DFT results

Formula & Space group & Case & Theory & Density of states within about 0.2 eV of the Fermi level [states/eV per atom] & Mean Fermi velocity [10⁵ m/s] \\
\hline
AlPdRh2 & I4/mmm, tetragonal & cell parameters taken from Rh2PdSn & optB88-vdW & 1.411 & 2.042 \\